HISS run on O_i near the interfaces of the ZrO₂/SiO₂/Si(001) stack, amorphous SiO₂ side, 0.9 Å from Si/SiO₂ interface 1 at the upper Si(001) face, +1 charge state bonded to 2 Si, -2 state to 2 Si (remark: one site in one model; its rebonding leaves an atom further out short of a bond; the defect moves or rebonds away from this site; not converged with the cell's size; its depth differs with its charge; the same calculation in HSE06 missed its lab check) finished: defect effective U parameter centered on charge state -1 = -2.19 eV
ωB97M-V//ωB97X-D3(BJ) run on gas-phase reaction Cu(dmap)2 + OH → Cu(CH₃N(CH₃)CHCH(CH₃)O)(dmap) + H₂O, dmap: 1-dimethylamino-2-propoxide (remark: this method missed its lab check on activation energies; spin-contaminated) finished: 298 K activation enthalpy for the singlet channel measured from the separated-reactant asymptote = -9.7 kJ mol⁻¹
LAK on r²SCAN geometries run on amorphous ternary oxide containing indium and zinc in a mole ratio of 1 to 2, O atom (bonded to 2 In and 3 Zn; to 2 In and 2 Zn without the defect; 2.53 Å from the defect) at interstitial H (charge -1; as H on metal; nearest metals Zn at 1.6 Å, Zn at 1.9 Å, In at 2.2 Å, Zn at 3.0 Å and In at 3.4 Å) (remark: such values missed their lab check; a learned potential made the glass; usually not the lowest form at this charge) finished: C_Q(¹⁷O) = 1.63 MHz
harmonic transition-state theory on rev-vdW-DF2 run on decomposition of HI* to H* and I* on the (110) surface of Al₃Ta, Al-terminated and precovered with 6.5 I per nm², lateral cell area: 1.4 nm² (remark: this method missed its lab check on clean surfaces' barriers; the layer has a lower arrangement that the search missed) finished: log10 kf(200 °C) in s⁻¹ = 6.0, log10 kf(300 °C) in s⁻¹ = 7.1, log10 kf(400 °C) in s⁻¹ = 7.9, log10 of the unblocked reaction probability per gas-surface encounter at 300 °C (no blocking by the layer) = -5.4
rev-vdW-DF2 run on SiH₄* on CH₂CHCH₂-precovered Ni-terminated δ-Ni₂Si(100) (cell axes ordered b < a < c, 2.9 CH₂CHCH₂ per nm²), lateral cell area: 1.05 nm² (remark: the layer rearranges into a higher form than its reference, and a lower one may exist) finished: net QTAIM charge on the adsorbate = -0.06 e, work function change upon adsorption, ΔΦ = 0.05 eV, top harmonic vibrational frequency of the adsorbed species = 2145 cm^-1
PBEsol (partly with r²SCAN force constants) + T-matrix and Boltzmann transport run on alpha-aluminium oxide, aluminum-site platinum (Pt_{Al}), orientational average, Pt in an off-center position, net defect charge -3, free-carrier scattering omitted (remark: the same calculation in r2SCAN missed its lab check on dopants that give free carriers; the defect's scattering is probably a little low; may not be converged in the phonon mesh) finished: defect density threshold for 10% suppression of κph at room temperature = 6.8e+18 per cm³, defect density threshold for 50% suppression of κph at room temperature = 1.1e+20 per cm³
DD-PBE0 on HSE06 geometries run on ordered Hf₀.₅Zr₀.₅O₂ (space group Pc), zirconium-site yttrium (Y_{Zr}), polar orthorhombic phase, Hf and Zr in alternate (001) planes, charge +1, spin 1, about C1 symmetry, nucleus: O with 2 Hf at 2.06 to 2.34 Å, 1 Zr at 2.18 Å and 1 O at 2.34 Å, 2.93 Å from the atom with the most spin (remark: a lower, rearranged state exists) finished: Fermi contact hyperfine coupling a_iso of ¹⁷O = -20.2 MHz, anisotropic ¹⁷O hyperfine coupling constant b (A∥ = a + 2b) = -25.9 MHz, ¹⁷O quadrupole coupling constant = -5.14 MHz, Voronoi atomic spin population ρ = 0.338 electrons
PBEsol on HSE06 geometries run on hafnium orthosilicate (space group I4₁/amd), nitrogen–silicon defect pair (N_{O}–Si_{Hf}), charge 0, spin 1/2, about Cs symmetry, nucleus: O with 1 Si at 1.63 Å and 2 Hf at 2.12 to 2.28 Å, 2.92 Å from the atom with the most spin, mean of 2 alike finished: Fermi contact hyperfine coupling a_iso of ¹⁷O = -0.33 MHz, anisotropic ¹⁷O hyperfine coupling constant b (A∥ = a + 2b) = -2.49 MHz, ¹⁷O quadrupole coupling constant = -2.77 MHz, Voronoi atomic spin population ρ = 0.013 electrons
HSE run on interstitial H near the pseudomorphic In₀.₅Ga₀.₅As/InP(001) interface, 1.1 Å from interface 1 on the InP side, binds 1 P when charged +1 and 2 In when charged -1 (remark: one site in one model; this method missed its lab check) finished: isotropic part of the 115In hyperfine tensor at the atom with the largest spin, charge state 0 = 3750.5 MHz
r²SCAN run on interstitial H in amorphous In-Ti oxide (In:Ti = 5:1), charge -1, as a hydroxyl whose O is bonded to In at 2.17 Å, Ti at 2.19 Å, In at 2.23 Å, with the next O 2.03 Å from H (remark: a learned potential made the glass; this method's wavenumbers just missed their lab check) finished: calculated harmonic O-H stretch frequency = 3647 cm^-1, O–H bond distance = 0.971 Å, H Bader charge = 0.60 e
r²SCAN run on sodium in place of an niobium atom in amorphous NbN, site-averaged (remark: not checked against measurements; a learned potential made the glass) finished: E_sub (vs. bulk Na and bulk Nb) = 1.47 eV
r²SCAN with half a core hole run on amorphous InGaZnO4 of low density (5.24 g/cm³), O atom (of a hydroxyl; neighbours Ga at 1.94 Å (which has 5 O), In at 2.31 Å (6 O); H at 0.968 Å; 0.97 Å from the defect) at interstitial H (charge +1; as a hydroxyl; nearest metals Ga at 2.4 Å, Ga at 2.6 Å, In at 2.8 Å, In at 3.1 Å and Zn at 3.3 Å) (remark: such values missed their lab check; a learned potential made the glass; includes a lasting rearrangement of the glass) finished: O K-edge absorption onset shift relative to the same atom without the defect = 2.78 eV, O K-edge absorption centroid shift relative to the same atom without the defect = 1.44 eV
r²SCAN+rVV10 on rescaled PBEsol geometries run on titanium mononitride (space group Fm3̄m), Cl adatom on the (100) surface, Cl line density of one atom per 8.4 Å of ledge, unreconstructed vicinal (501) face with ledges along [010] and terraces 10.5 Å across (remark: this method missed its lab check) finished: step binding energy (most stable step site vs. most stable terrace site, positive if the step is favored) = 0.92 eV, change in step line energy upon Cl segregation from the terrace to the step edge = -109 meV/Å, log₁₀(θ_step/θ_terrace) for the most favorable step and terrace sites in the dilute Boltzmann limit at 25 °C = 15.5, log₁₀(θ_step/θ_terrace) for the most favorable step and terrace sites in the dilute Boltzmann limit at 200 °C = 9.8, log₁₀(θ_step/θ_terrace) for the most favorable step and terrace sites in the dilute Boltzmann limit at 400 °C = 6.9
r²SCAN+rVV10 run on Bi_3 on clean MgO(100), lowest-energy flat-lying configuration (remark: the flat form isn't level) finished: shortest Bi-Bi distance in the cluster = 2.90 Å, min. distance to a surface oxygen atom = 2.45 Å, Bader charge transfer from the cluster to the support (positive when the cluster loses electrons) = -0.13 e, sum of the Hirshfeld spin moments of the cluster atoms = 0.9 μB, cluster–support adhesion energy, E_adh (gas-phase cluster fixed in the adsorbed geometry as reference, positive for binding) = 1.13 eV
rev-vdW-DF2//r²SCAN+rVV10 run on bare rutile SnO2(110), etch step *SnCl2 + HCl(g) → *SnCl2-Cl + H (on 1 O) (HCl splitting its H-Cl bond; once the site has reacted with 2 HCl), 1.29 nm² cell (remark: not checked against measurements; a surface atom is also pulled from its site; other bonds change too; sensitive to the slab's thickness; the product isn't quite the equation's) finished: E_rxn (product minus isolated reactants) = -1.91 eV
r²SCAN+rVV10 run on F/AlN(0001) at θ = 0.75 F per surface Al, C atom (bonded to 3 H and Al) of intact adsorbed AlMe3, adsorbed at a surface density of 1.00 × 10¹⁴ per cm² (remark: the slab has an unscreened polarization field; a bond of the surface opens) finished: carbon–hydrogen bond length = 1.09 Å, carbon–aluminum bond length = 1.92 Å, vertical position with respect to the top non-H surface atom prior to adsorption = 2.7 Å